monoclinic HfNb5 (#12)
functional: PET-OMAD-S (machine-learned potential)
mean atomic volume: 18 A^3/atom